Relaxed structures from a DFT study of an ordered alloy with N on 1 of 8 P sites in InP (F-43m); neutral In8P7N cell of symmetry F-43m, in shear on (111) along [11-2]

They can include metastable forms, forms that only their symmetry keeps from distorting, and reference structures, such as a clean host or a free molecule. Many lattices were held, and may come from another functional.

The crystal with its guest (In8P7N), relaxed in r2SCAN with the lattice free:
{"group": "Imm2", "cell": {"a": 8.193, "b": 8.194, "c": 11.587}, "sites": [["In", "4c", 0.2276, 0, 0.7564], ["In", "4c", 0.2486, 0.5, 0.7445], ["In", "4d", 0, 0.2276, 0.984], ["In", "4d", 0, 0.2515, 0.496], ["N", "2a", 0, 0, 0.8702], ["P", "2a", 0, 0, 0.3703], ["P", "2b", 0, 0.5, 0.3685], ["P", "2b", 0, 0.5, 0.8719], ["P", "8e", 0.2483, 0.2516, 0.1202]]}

The crystal with its guest (In8P7N), relaxed in r2SCAN with its shear strain held at 1.4% and its other strains free:
{"group": "Cm", "cell": {"a": 14.128, "b": 8.212, "c": 8.242, "beta": 125.56}, "sites": [["In", "2a", 0.0002, 0.5, 0.0017], ["In", "2a", 0.0003, 0.5, 0.4985], ["In", "2a", 0.4889, 0.5, 0.4662], ["In", "2a", 0.4889, 0.5, 0.0113], ["In", "4b", 0.2494, 0.2518, 0.4994], ["In", "4b", 0.2609, 0.2725, 0.0108], ["N", "2a", 0.3749, 0.5, 0.1249], ["P", "2a", 0.373, 0, 0.1232], ["P", "2a", 0.3751, 0, 0.6252], ["P", "2a", 0.3774, 0.5, 0.6275], ["P", "4b", 0.1251, 0.2485, 0.6267], ["P", "4b", 0.1251, 0.2486, 0.1239]]}

The crystal with its guest (In8P7N), relaxed in r2SCAN with its shear strain held at 3.5% and its other strains free:
{"group": "Cm", "cell": {"a": 14.034, "b": 8.239, "c": 8.314, "beta": 126.01}, "sites": [["In", "2a", 0.4887, 0.5, 0.465], ["In", "2a", 0.489, 0.5, 0.0117], ["In", "2a", 0.4994, 0, 0.001], ["In", "2a", 0.4997, 0, 0.4973], ["In", "4b", 0.2498, 0.2525, 0.4996], ["In", "4b", 0.2602, 0.2726, 0.01], ["N", "2a", 0.3748, 0.5, 0.1247], ["P", "2a", 0.3725, 0, 0.123], ["P", "2a", 0.3753, 0, 0.6256], ["P", "2a", 0.3789, 0.5, 0.6291], ["P", "4b", 0.1253, 0.2488, 0.6265], ["P", "4b", 0.1254, 0.249, 0.1251]]}

The crystal with its guest (In8P7N), relaxed in r2SCAN with its shear strain held at 7% and its other strains free:
{"group": "Cm", "cell": {"a": 13.89, "b": 8.287, "c": 8.435, "beta": 126.87}, "sites": [["In", "2a", 0.4886, 0.5, 0.4639], ["In", "2a", 0.4891, 0.5, 0.0126], ["In", "2a", 0.4982, 0, 0.9999], ["In", "2a", 0.4986, 0, 0.4952], ["In", "4b", 0.2504, 0.2536, 0.5002], ["In", "4b", 0.2592, 0.2727, 0.0089], ["N", "2a", 0.3745, 0.5, 0.1245], ["P", "2a", 0.3715, 0, 0.1221], ["P", "2a", 0.3757, 0, 0.626], ["P", "2a", 0.3815, 0.5, 0.6319], ["P", "4b", 0.1256, 0.2492, 0.6262], ["P", "4b", 0.1259, 0.2496, 0.1267]]}

The crystal with its guest (In8P7N), relaxed in r2SCAN with its shear strain held at 10.5% and its other strains free:
{"group": "Cm", "cell": {"a": 13.759, "b": 8.336, "c": 8.556, "beta": 127.83}, "sites": [["In", "2a", 0.4885, 0.5, 0.4625], ["In", "2a", 0.4892, 0.5, 0.0132], ["In", "2a", 0.4969, 0, 0.9995], ["In", "2a", 0.4973, 0, 0.4935], ["In", "4b", 0.2511, 0.2548, 0.5008], ["In", "4b", 0.2582, 0.273, 0.0078], ["N", "2a", 0.3742, 0.5, 0.1238], ["P", "2a", 0.3703, 0, 0.1212], ["P", "2a", 0.3761, 0, 0.6267], ["P", "2a", 0.3844, 0.5, 0.6346], ["P", "4b", 0.126, 0.2497, 0.6258], ["P", "4b", 0.1264, 0.2502, 0.1281]]}

The crystal with its guest (In8P7N), relaxed in r2SCAN with its shear strain held at 14% and its other strains free:
{"group": "Cm", "cell": {"a": 13.637, "b": 8.387, "c": 8.675, "beta": 128.86}, "sites": [["In", "2a", 0.4889, 0.5, 0.4617], ["In", "2a", 0.4896, 0.5, 0.0147], ["In", "2a", 0.4952, 0, 0.9988], ["In", "2a", 0.4955, 0, 0.4908], ["In", "4b", 0.2522, 0.2563, 0.5019], ["In", "4b", 0.2568, 0.2737, 0.0063], ["N", "2a", 0.3738, 0.5, 0.1235], ["P", "2a", 0.3682, 0, 0.1191], ["P", "2a", 0.3765, 0, 0.6272], ["P", "2a", 0.3882, 0.5, 0.6384], ["P", "4b", 0.1263, 0.2505, 0.6251], ["P", "4b", 0.1268, 0.251, 0.1296]]}

The crystal with its guest (In8P7N), relaxed in r2SCAN with its shear strain held at 17.5% and its other strains free:
{"group": "Cm", "cell": {"a": 13.522, "b": 8.438, "c": 8.79, "beta": 129.93}, "sites": [["In", "2a", 0.4892, 0.5, 0.4611], ["In", "2a", 0.4901, 0.5, 0.0167], ["In", "2a", 0.4934, 0, 0.9979], ["In", "2a", 0.4935, 0, 0.4876], ["In", "4b", 0.2536, 0.2578, 0.5033], ["In", "4b", 0.2551, 0.2743, 0.0047], ["N", "2a", 0.3733, 0.5, 0.1232], ["P", "2a", 0.3656, 0, 0.1162], ["P", "2a", 0.3769, 0, 0.6274], ["P", "2a", 0.3927, 0.5, 0.6431], ["P", "4b", 0.1267, 0.2513, 0.6244], ["P", "4b", 0.1273, 0.2517, 0.131]]}

The crystal with its guest (In8P7N), relaxed in r2SCAN with its shear strain held at 21% and its other strains free:
{"group": "Cm", "cell": {"a": 13.419, "b": 8.487, "c": 8.907, "beta": 131.06}, "sites": [["In", "2a", 0.4895, 0.5, 0.4601], ["In", "2a", 0.4904, 0.5, 0.0189], ["In", "2a", 0.4913, 0, 0.484], ["In", "2a", 0.4913, 0, 0.997], ["In", "4b", 0.2531, 0.275, 0.0027], ["In", "4b", 0.2553, 0.2596, 0.5052], ["N", "2a", 0.3726, 0.5, 0.1226], ["P", "2a", 0.3625, 0, 0.1127], ["P", "2a", 0.3776, 0, 0.6279], ["P", "2a", 0.3981, 0.5, 0.6486], ["P", "4b", 0.1271, 0.2521, 0.6235], ["P", "4b", 0.1278, 0.2524, 0.1326]]}

The crystal with its guest (In8P7N), relaxed in r2SCAN with its shear strain held at 24.5% and its other strains free:
{"group": "Cm", "cell": {"a": 13.324, "b": 8.531, "c": 9.021, "beta": 132.2}, "sites": [["In", "2a", 0.489, 0, 0.4806], ["In", "2a", 0.4892, 0, 0.9965], ["In", "2a", 0.4896, 0.5, 0.4585], ["In", "2a", 0.4905, 0.5, 0.0207], ["In", "4b", 0.2506, 0.2758, 0.0003], ["In", "4b", 0.2574, 0.2613, 0.5074], ["N", "2a", 0.3717, 0.5, 0.1216], ["P", "2a", 0.3589, 0, 0.1091], ["P", "2a", 0.3788, 0, 0.6291], ["P", "2a", 0.4044, 0.5, 0.6548], ["P", "4b", 0.1276, 0.2529, 0.6225], ["P", "4b", 0.1284, 0.2531, 0.1344]]}

The crystal with its guest (In8P7N), relaxed in r2SCAN with its shear strain held at 28% and its other strains free:
{"group": "Cm", "cell": {"a": 13.244, "b": 8.568, "c": 9.139, "beta": 133.37}, "sites": [["In", "2a", 0.487, 0, 0.4771], ["In", "2a", 0.4872, 0, 0.9965], ["In", "2a", 0.4893, 0.5, 0.4566], ["In", "2a", 0.4899, 0.5, 0.0219], ["In", "4b", 0.2477, 0.2764, 0.9975], ["In", "4b", 0.2596, 0.2625, 0.5096], ["N", "2a", 0.3703, 0.5, 0.1202], ["P", "2a", 0.3552, 0, 0.1054], ["P", "2a", 0.3812, 0, 0.6314], ["P", "2a", 0.4107, 0.5, 0.661], ["P", "4b", 0.1284, 0.2532, 0.6218], ["P", "4b", 0.129, 0.2534, 0.1361]]}

The crystal with its guest (In8P7N), relaxed in r2SCAN with its shear strain held at 35% and its other strains free:
{"group": "Cm", "cell": {"a": 13.125, "b": 8.52, "c": 9.181, "beta": 134.27}, "sites": [["In", "2a", 0.0292, 0.5, 0.0443], ["In", "2a", 0.0383, 0, 0.0571], ["In", "2a", 0.4619, 0, 0.4806], ["In", "2a", 0.4714, 0.5, 0.4865], ["In", "4b", 0.25, 0.2168, 0.5243], ["In", "4b", 0.25, 0.2547, 0.9756], ["N", "2a", 0.2501, 0, 0.3897], ["P", "2a", 0.2496, 0.5, 0.8238], ["P", "2a", 0.2499, 0, 0.8246], ["P", "2a", 0.2501, 0.5, 0.4191], ["P", "4b", 0.0161, 0.2511, 0.8851], ["P", "4b", 0.4836, 0.2512, 0.3522]]}

The crystal with its guest (In8P7N), relaxed in r2SCAN with its shear strain held at 33.25% and its other strains free:
{"group": "Cm", "cell": {"a": 13.158, "b": 8.571, "c": 9.284, "beta": 134.85}, "sites": [["In", "2a", 0.0205, 0.5, 0.0338], ["In", "2a", 0.0353, 0, 0.0514], ["In", "2a", 0.4647, 0, 0.4809], ["In", "2a", 0.4796, 0.5, 0.4929], ["In", "4b", 0.2499, 0.2208, 0.5143], ["In", "4b", 0.25, 0.2571, 0.9819], ["N", "2a", 0.25, 0, 0.3866], ["P", "2a", 0.25, 0.5, 0.4078], ["P", "2a", 0.25, 0.5, 0.8312], ["P", "2a", 0.25, 0, 0.8435], ["P", "4b", 0.0121, 0.2514, 0.882], ["P", "4b", 0.4878, 0.2514, 0.3578]]}

The crystal with its guest (In8P7N), relaxed in r2SCAN with its shear strain held at 31.5% and its other strains free:
{"group": "Cm", "cell": {"a": 13.183, "b": 8.584, "c": 9.262, "beta": 134.56}, "sites": [["In", "2a", 0.4863, 0.5, 0.0199], ["In", "2a", 0.4864, 0.5, 0.4525], ["In", "2a", 0.4868, 0, 0.4723], ["In", "2a", 0.4871, 0, 0.0013], ["In", "4b", 0.2422, 0.2772, 0.9922], ["In", "4b", 0.2634, 0.2601, 0.5134], ["N", "2a", 0.3666, 0.5, 0.1165], ["P", "2a", 0.3498, 0, 0.0998], ["P", "2a", 0.3925, 0, 0.6425], ["P", "2a", 0.4151, 0.5, 0.6653], ["P", "4b", 0.1294, 0.2522, 0.6203], ["P", "4b", 0.1297, 0.2522, 0.139]]}

The crystal with its guest (In8P7N), relaxed in PBEsol with the lattice free:
{"group": "F-43m", "cell": {"a": 11.536}, "sites": [["In", "16e", 0.1136, 0.1136, 0.3864], ["In", "16e", 0.1258, 0.1258, 0.8742], ["N", "4b", 0, 0, 0.5], ["P", "4a", 0, 0, 0], ["P", "24g", 0.002, 0.25, 0.25]]}

The crystal with its guest (In8P7N), relaxed in PBEsol with its shear strain held at 1.4% and its other strains free:
{"group": "Cm", "cell": {"a": 14.064, "b": 8.174, "c": 8.205, "beta": 125.55}, "sites": [["In", "2a", 0.0003, 0.5, 0.002], ["In", "2a", 0.0004, 0.5, 0.4984], ["In", "2a", 0.4886, 0.5, 0.4654], ["In", "2a", 0.4887, 0.5, 0.0115], ["In", "4b", 0.2494, 0.2519, 0.4993], ["In", "4b", 0.261, 0.2729, 0.0109], ["N", "2a", 0.3749, 0.5, 0.1248], ["P", "2a", 0.3727, 0, 0.1229], ["P", "2a", 0.3752, 0, 0.6253], ["P", "2a", 0.3778, 0.5, 0.6279], ["P", "4b", 0.1251, 0.2482, 0.627], ["P", "4b", 0.1252, 0.2483, 0.1237]]}

The crystal with its guest (In8P7N), relaxed in PBEsol with its shear strain held at 3.5% and its other strains free:
{"group": "Cm", "cell": {"a": 13.973, "b": 8.202, "c": 8.278, "beta": 126.02}, "sites": [["In", "2a", 0.4885, 0.5, 0.4644], ["In", "2a", 0.4887, 0.5, 0.0118], ["In", "2a", 0.4995, 0, 0.0012], ["In", "2a", 0.4998, 0, 0.4972], ["In", "4b", 0.2497, 0.2527, 0.4995], ["In", "4b", 0.2604, 0.2729, 0.0102], ["N", "2a", 0.3748, 0.5, 0.1247], ["P", "2a", 0.3722, 0, 0.1226], ["P", "2a", 0.3754, 0, 0.6256], ["P", "2a", 0.3793, 0.5, 0.6295], ["P", "4b", 0.1253, 0.2484, 0.6269], ["P", "4b", 0.1255, 0.2487, 0.1249]]}

The crystal with its guest (In8P7N), relaxed in PBEsol with its shear strain held at 7% and its other strains free:
{"group": "Cm", "cell": {"a": 13.825, "b": 8.25, "c": 8.397, "beta": 126.86}, "sites": [["In", "2a", 0.4883, 0.5, 0.4627], ["In", "2a", 0.4889, 0.5, 0.0127], ["In", "2a", 0.4981, 0, 0.0002], ["In", "2a", 0.4986, 0, 0.4951], ["In", "4b", 0.2504, 0.254, 0.5001], ["In", "4b", 0.2593, 0.2731, 0.009], ["N", "2a", 0.3745, 0.5, 0.1244], ["P", "2a", 0.3711, 0, 0.1218], ["P", "2a", 0.3756, 0, 0.626], ["P", "2a", 0.3822, 0.5, 0.6325], ["P", "4b", 0.1256, 0.2489, 0.6266], ["P", "4b", 0.1259, 0.2494, 0.1266]]}

The crystal with its guest (In8P7N), relaxed in PBEsol with its shear strain held at 10.5% and its other strains free:
{"group": "Cm", "cell": {"a": 13.692, "b": 8.3, "c": 8.515, "beta": 127.82}, "sites": [["In", "2a", 0.4884, 0.5, 0.4616], ["In", "2a", 0.4892, 0.5, 0.014], ["In", "2a", 0.4966, 0, 0.9993], ["In", "2a", 0.4971, 0, 0.4928], ["In", "4b", 0.2513, 0.2555, 0.501], ["In", "4b", 0.2581, 0.2736, 0.0077], ["N", "2a", 0.3742, 0.5, 0.124], ["P", "2a", 0.3695, 0, 0.1203], ["P", "2a", 0.3759, 0, 0.6264], ["P", "2a", 0.3857, 0.5, 0.636], ["P", "4b", 0.126, 0.2495, 0.6261], ["P", "4b", 0.1264, 0.2501, 0.1281]]}

The crystal with its guest (In8P7N), relaxed in PBEsol with its shear strain held at 14% and its other strains free:
{"group": "Cm", "cell": {"a": 13.568, "b": 8.351, "c": 8.632, "beta": 128.85}, "sites": [["In", "2a", 0.4886, 0.5, 0.4605], ["In", "2a", 0.4894, 0.5, 0.0155], ["In", "2a", 0.495, 0, 0.9986], ["In", "2a", 0.4954, 0, 0.4902], ["In", "4b", 0.2524, 0.2571, 0.5022], ["In", "4b", 0.2567, 0.2741, 0.0063], ["N", "2a", 0.3737, 0.5, 0.1235], ["P", "2a", 0.3673, 0, 0.1181], ["P", "2a", 0.3763, 0, 0.6267], ["P", "2a", 0.3898, 0.5, 0.6401], ["P", "4b", 0.1263, 0.2503, 0.6254], ["P", "4b", 0.1268, 0.2508, 0.1296]]}

The crystal with its guest (In8P7N), relaxed in PBEsol with its shear strain held at 17.5% and its other strains free:
{"group": "Cm", "cell": {"a": 13.452, "b": 8.403, "c": 8.746, "beta": 129.93}, "sites": [["In", "2a", 0.489, 0.5, 0.4595], ["In", "2a", 0.4897, 0.5, 0.0175], ["In", "2a", 0.4931, 0, 0.9979], ["In", "2a", 0.4933, 0, 0.4868], ["In", "4b", 0.2541, 0.2589, 0.5038], ["In", "4b", 0.2548, 0.2749, 0.0045], ["N", "2a", 0.3731, 0.5, 0.123], ["P", "2a", 0.3643, 0, 0.1149], ["P", "2a", 0.3767, 0, 0.6272], ["P", "2a", 0.3949, 0.5, 0.6453], ["P", "4b", 0.1267, 0.2511, 0.6245], ["P", "4b", 0.1273, 0.2516, 0.1312]]}

The crystal with its guest (In8P7N), relaxed in PBEsol with its shear strain held at 21% and its other strains free:
{"group": "Cm", "cell": {"a": 13.343, "b": 8.451, "c": 8.858, "beta": 131.05}, "sites": [["In", "2a", 0.4894, 0.5, 0.4583], ["In", "2a", 0.4903, 0.5, 0.02], ["In", "2a", 0.4907, 0, 0.9971], ["In", "2a", 0.4907, 0, 0.4829], ["In", "4b", 0.2525, 0.2758, 0.0021], ["In", "4b", 0.2561, 0.2609, 0.506], ["N", "2a", 0.3724, 0.5, 0.1223], ["P", "2a", 0.3604, 0, 0.1108], ["P", "2a", 0.3774, 0, 0.6278], ["P", "2a", 0.4013, 0.5, 0.6517], ["P", "4b", 0.1271, 0.2521, 0.6234], ["P", "4b", 0.1279, 0.2525, 0.133]]}

The crystal with its guest (In8P7N), relaxed in PBEsol with its shear strain held at 24.5% and its other strains free:
{"group": "Cm", "cell": {"a": 13.243, "b": 8.495, "c": 8.969, "beta": 132.21}, "sites": [["In", "2a", 0.4876, 0, 0.4783], ["In", "2a", 0.488, 0, 0.9964], ["In", "2a", 0.4899, 0.5, 0.4567], ["In", "2a", 0.491, 0.5, 0.0229], ["In", "4b", 0.2494, 0.2769, 0.9989], ["In", "4b", 0.2589, 0.2631, 0.509], ["N", "2a", 0.3713, 0.5, 0.1211], ["P", "2a", 0.3553, 0, 0.1056], ["P", "2a", 0.3785, 0, 0.6289], ["P", "2a", 0.4094, 0.5, 0.6598], ["P", "4b", 0.1275, 0.2531, 0.6221], ["P", "4b", 0.1286, 0.2535, 0.1351]]}

The crystal with its guest (In8P7N), relaxed in PBEsol with its shear strain held at 26.25% and its other strains free:
{"group": "Cm", "cell": {"a": 13.195, "b": 8.513, "c": 9.023, "beta": 132.81}, "sites": [["In", "2a", 0.4864, 0, 0.4749], ["In", "2a", 0.4869, 0, 0.9977], ["In", "2a", 0.4896, 0.5, 0.4553], ["In", "2a", 0.4906, 0.5, 0.0239], ["In", "4b", 0.2465, 0.2777, 0.9961], ["In", "4b", 0.2614, 0.2635, 0.5115], ["N", "2a", 0.3699, 0.5, 0.1197], ["P", "2a", 0.3513, 0, 0.1015], ["P", "2a", 0.3819, 0, 0.6323], ["P", "2a", 0.414, 0.5, 0.6643], ["P", "4b", 0.1279, 0.2534, 0.6209], ["P", "4b", 0.1289, 0.2537, 0.1367]]}

The crystal with its guest (In8P7N), relaxed in PBEsol with its shear strain held at 31.5% and its other strains free:
{"group": "Cm", "cell": {"a": 13.08, "b": 8.453, "c": 9.194, "beta": 134.6}, "sites": [["In", "2a", 0.4823, 0.5, 0.4411], ["In", "2a", 0.4827, 0.5, 0.024], ["In", "2a", 0.4829, 0, 0.0188], ["In", "2a", 0.4832, 0, 0.447], ["In", "4b", 0.2197, 0.2872, 0.9696], ["In", "4b", 0.2814, 0.2545, 0.5314], ["N", "2a", 0.3583, 0.5, 0.1083], ["P", "2a", 0.3188, 0, 0.0689], ["P", "2a", 0.4337, 0.5, 0.6838], ["P", "2a", 0.4343, 0, 0.6844], ["P", "4b", 0.1303, 0.2521, 0.6112], ["P", "4b", 0.1304, 0.2523, 0.1496]]}

The crystal with its guest (In8P7N), relaxed in PBEsol with its shear strain held at 29.75% and its other strains free:
{"group": "Cm", "cell": {"a": 13.099, "b": 8.462, "c": 9.126, "beta": 134.02}, "sites": [["In", "2a", 0.4828, 0.5, 0.4422], ["In", "2a", 0.4841, 0.5, 0.0245], ["In", "2a", 0.4846, 0, 0.0194], ["In", "2a", 0.4846, 0, 0.4494], ["In", "4b", 0.2224, 0.2861, 0.9721], ["In", "4b", 0.2806, 0.2539, 0.5307], ["N", "2a", 0.3587, 0.5, 0.1085], ["P", "2a", 0.3215, 0, 0.0717], ["P", "2a", 0.4297, 0.5, 0.68], ["P", "2a", 0.4299, 0, 0.6802], ["P", "4b", 0.1291, 0.2519, 0.6107], ["P", "4b", 0.1299, 0.2523, 0.1485]]}

The crystal with its guest (In8P7N), relaxed in PBEsol with its shear strain held at 28.88% and its other strains free:
{"group": "Cm", "cell": {"a": 13.119, "b": 8.492, "c": 9.099, "beta": 133.71}, "sites": [["In", "2a", 0.4838, 0.5, 0.4455], ["In", "2a", 0.4853, 0.5, 0.0232], ["In", "2a", 0.4864, 0, 0.4571], ["In", "2a", 0.4868, 0, 0.0156], ["In", "4b", 0.2295, 0.2832, 0.9791], ["In", "4b", 0.2756, 0.2547, 0.5258], ["N", "2a", 0.3608, 0.5, 0.1107], ["P", "2a", 0.3299, 0, 0.0799], ["P", "2a", 0.4177, 0, 0.6679], ["P", "2a", 0.4233, 0.5, 0.6737], ["P", "4b", 0.1284, 0.2518, 0.6131], ["P", "4b", 0.1296, 0.252, 0.1452]]}

The crystal with its guest (In8P7N), relaxed in PBEsol with its shear strain held at 28.44% and its other strains free:
{"group": "Cm", "cell": {"a": 13.141, "b": 8.521, "c": 9.092, "beta": 133.55}, "sites": [["In", "2a", 0.4861, 0, 0.4682], ["In", "2a", 0.4865, 0, 0.0041], ["In", "2a", 0.4872, 0.5, 0.4512], ["In", "2a", 0.4881, 0.5, 0.0234], ["In", "4b", 0.2397, 0.2795, 0.9894], ["In", "4b", 0.267, 0.2606, 0.5171], ["N", "2a", 0.366, 0.5, 0.1158], ["P", "2a", 0.3429, 0, 0.093], ["P", "2a", 0.395, 0, 0.6453], ["P", "2a", 0.4193, 0.5, 0.6695], ["P", "4b", 0.1284, 0.2527, 0.6181], ["P", "4b", 0.1293, 0.2529, 0.1401]]}

The crystal with its guest (In8P7N), relaxed in PBEsol with its shear strain held at 27.26% and its other strains free:
{"group": "Cm", "cell": {"a": 13.172, "b": 8.52, "c": 9.056, "beta": 133.15}, "sites": [["In", "2a", 0.4863, 0, 0.4727], ["In", "2a", 0.4867, 0, 0.9996], ["In", "2a", 0.4888, 0.5, 0.4539], ["In", "2a", 0.4895, 0.5, 0.0236], ["In", "4b", 0.2442, 0.2782, 0.9939], ["In", "4b", 0.2633, 0.2627, 0.5133], ["N", "2a", 0.3685, 0.5, 0.1184], ["P", "2a", 0.3486, 0, 0.0987], ["P", "2a", 0.3861, 0, 0.6364], ["P", "2a", 0.4161, 0.5, 0.6664], ["P", "4b", 0.1282, 0.2532, 0.6201], ["P", "4b", 0.129, 0.2534, 0.1378]]}

The crystal with its guest (In8P7N), relaxed in PBEsol with its shear strain held at 28% and its other strains free:
{"group": "Cm", "cell": {"a": 13.155, "b": 8.525, "c": 9.081, "beta": 133.4}, "sites": [["In", "2a", 0.4859, 0, 0.4711], ["In", "2a", 0.4867, 0, 0.0011], ["In", "2a", 0.4883, 0.5, 0.4527], ["In", "2a", 0.4888, 0.5, 0.0235], ["In", "4b", 0.2426, 0.2785, 0.9922], ["In", "4b", 0.2646, 0.2623, 0.5147], ["N", "2a", 0.3675, 0.5, 0.1173], ["P", "2a", 0.3467, 0, 0.0968], ["P", "2a", 0.3889, 0, 0.6393], ["P", "2a", 0.4178, 0.5, 0.6681], ["P", "4b", 0.1283, 0.2531, 0.6194], ["P", "4b", 0.1293, 0.2531, 0.1387]]}

The crystal with its guest (In8P7N), relaxed in RPBE with the lattice free:
{"group": "F-43m", "cell": {"a": 11.809}, "sites": [["In", "16e", 0.1142, 0.1142, 0.3858], ["In", "16e", 0.1257, 0.1257, 0.8743], ["N", "4b", 0, 0, 0.5], ["P", "4a", 0, 0, 0], ["P", "24g", 0.0011, 0.25, 0.25]]}

The crystal with its guest (In8P7N), relaxed in RPBE with its shear strain held at 1.4% and its other strains free:
{"group": "Cm", "cell": {"a": 14.398, "b": 8.367, "c": 8.4, "beta": 125.54}, "sites": [["In", "2a", 0.0002, 0.5, 0.0016], ["In", "2a", 0.0003, 0.5, 0.4986], ["In", "2a", 0.4893, 0.5, 0.0109], ["In", "2a", 0.4893, 0.5, 0.4675], ["In", "4b", 0.2494, 0.2516, 0.4993], ["In", "4b", 0.2605, 0.2717, 0.0104], ["N", "2a", 0.3749, 0.5, 0.1248], ["P", "2a", 0.3736, 0, 0.1238], ["P", "2a", 0.3751, 0, 0.6253], ["P", "2a", 0.3768, 0.5, 0.6269], ["P", "4b", 0.1251, 0.249, 0.6262], ["P", "4b", 0.1252, 0.2491, 0.1245]]}

The crystal with its guest (In8P7N), relaxed in RPBE with its shear strain held at 3.5% and its other strains free:
{"group": "Cm", "cell": {"a": 14.305, "b": 8.394, "c": 8.475, "beta": 126.0}, "sites": [["In", "2a", 0.4892, 0.5, 0.4668], ["In", "2a", 0.4893, 0.5, 0.0111], ["In", "2a", 0.4995, 0, 0.001], ["In", "2a", 0.4997, 0, 0.4975], ["In", "4b", 0.2497, 0.2522, 0.4995], ["In", "4b", 0.26, 0.2718, 0.0098], ["N", "2a", 0.3748, 0.5, 0.1246], ["P", "2a", 0.3732, 0, 0.1236], ["P", "2a", 0.3753, 0, 0.6256], ["P", "2a", 0.378, 0.5, 0.6282], ["P", "4b", 0.1253, 0.2492, 0.6261], ["P", "4b", 0.1254, 0.2494, 0.1254]]}

The crystal with its guest (In8P7N), relaxed in RPBE with its shear strain held at 7% and its other strains free:
{"group": "Cm", "cell": {"a": 14.158, "b": 8.438, "c": 8.6, "beta": 126.84}, "sites": [["In", "2a", 0.489, 0.5, 0.4652], ["In", "2a", 0.4894, 0.5, 0.0117], ["In", "2a", 0.4984, 0, 0.0001], ["In", "2a", 0.4987, 0, 0.4958], ["In", "4b", 0.2502, 0.2533, 0.4999], ["In", "4b", 0.2591, 0.2719, 0.0088], ["N", "2a", 0.3745, 0.5, 0.1243], ["P", "2a", 0.3724, 0, 0.1231], ["P", "2a", 0.3757, 0, 0.6262], ["P", "2a", 0.3803, 0.5, 0.6306], ["P", "4b", 0.1256, 0.2495, 0.6259], ["P", "4b", 0.1259, 0.2499, 0.1269]]}

The crystal with its guest (In8P7N), relaxed in RPBE with its shear strain held at 10.5% and its other strains free:
{"group": "Cm", "cell": {"a": 14.026, "b": 8.487, "c": 8.724, "beta": 127.79}, "sites": [["In", "2a", 0.4888, 0.5, 0.4641], ["In", "2a", 0.4895, 0.5, 0.0125], ["In", "2a", 0.4972, 0, 0.9994], ["In", "2a", 0.4976, 0, 0.4939], ["In", "4b", 0.2508, 0.2543, 0.5004], ["In", "4b", 0.2582, 0.2722, 0.0078], ["N", "2a", 0.3742, 0.5, 0.124], ["P", "2a", 0.3713, 0, 0.1221], ["P", "2a", 0.3761, 0, 0.6266], ["P", "2a", 0.3829, 0.5, 0.6332], ["P", "4b", 0.1259, 0.2499, 0.6256], ["P", "4b", 0.1263, 0.2504, 0.1282]]}

The crystal with its guest (In8P7N), relaxed in RPBE with its shear strain held at 14% and its other strains free:
{"group": "Cm", "cell": {"a": 13.908, "b": 8.535, "c": 8.849, "beta": 128.8}, "sites": [["In", "2a", 0.4889, 0.5, 0.4634], ["In", "2a", 0.4896, 0.5, 0.0136], ["In", "2a", 0.4959, 0, 0.9987], ["In", "2a", 0.4963, 0, 0.4919], ["In", "4b", 0.2514, 0.2555, 0.5011], ["In", "4b", 0.2572, 0.2727, 0.0068], ["N", "2a", 0.3737, 0.5, 0.1235], ["P", "2a", 0.37, 0, 0.1207], ["P", "2a", 0.3765, 0, 0.627], ["P", "2a", 0.3859, 0.5, 0.6362], ["P", "4b", 0.1263, 0.2504, 0.6253], ["P", "4b", 0.1267, 0.2508, 0.1293]]}

The crystal with its guest (In8P7N), relaxed in RPBE with its shear strain held at 17.5% and its other strains free:
{"group": "Cm", "cell": {"a": 13.798, "b": 8.583, "c": 8.971, "beta": 129.88}, "sites": [["In", "2a", 0.489, 0.5, 0.4627], ["In", "2a", 0.4896, 0.5, 0.0146], ["In", "2a", 0.4944, 0, 0.9981], ["In", "2a", 0.4947, 0, 0.4896], ["In", "4b", 0.2524, 0.2567, 0.5021], ["In", "4b", 0.2559, 0.2733, 0.0056], ["N", "2a", 0.3733, 0.5, 0.123], ["P", "2a", 0.3682, 0, 0.1188], ["P", "2a", 0.377, 0, 0.6275], ["P", "2a", 0.3894, 0.5, 0.6397], ["P", "4b", 0.1267, 0.2509, 0.6248], ["P", "4b", 0.1272, 0.2513, 0.1305]]}

The crystal with its guest (In8P7N), relaxed in RPBE with its shear strain held at 21% and its other strains free:
{"group": "Cm", "cell": {"a": 13.696, "b": 8.629, "c": 9.092, "beta": 131.0}, "sites": [["In", "2a", 0.489, 0.5, 0.4614], ["In", "2a", 0.4896, 0.5, 0.0159], ["In", "2a", 0.4929, 0, 0.9977], ["In", "2a", 0.493, 0, 0.4869], ["In", "4b", 0.2536, 0.258, 0.5033], ["In", "4b", 0.2544, 0.2738, 0.0041], ["N", "2a", 0.3726, 0.5, 0.1223], ["P", "2a", 0.366, 0, 0.1165], ["P", "2a", 0.3777, 0, 0.6282], ["P", "2a", 0.3937, 0.5, 0.644], ["P", "4b", 0.1272, 0.2514, 0.6242], ["P", "4b", 0.1277, 0.2518, 0.1319]]}

The crystal with its guest (In8P7N), relaxed in RPBE with its shear strain held at 24.5% and its other strains free:
{"group": "Cm", "cell": {"a": 13.605, "b": 8.671, "c": 9.212, "beta": 132.15}, "sites": [["In", "2a", 0.489, 0.5, 0.4598], ["In", "2a", 0.4895, 0.5, 0.0176], ["In", "2a", 0.491, 0, 0.4837], ["In", "2a", 0.4911, 0, 0.9971], ["In", "4b", 0.2524, 0.2744, 0.0022], ["In", "4b", 0.2551, 0.2596, 0.505], ["N", "2a", 0.3718, 0.5, 0.1218], ["P", "2a", 0.3632, 0, 0.1135], ["P", "2a", 0.3787, 0, 0.6289], ["P", "2a", 0.3989, 0.5, 0.6492], ["P", "4b", 0.1277, 0.252, 0.6236], ["P", "4b", 0.1282, 0.2523, 0.1334]]}
